First-principles data

We ran revPBE+D3(BJ) on CsPbI₂Br perovskite (P4/mmm, no. 123) and found that its energy relative to the Pmmm structure is 4.78 meV/atom.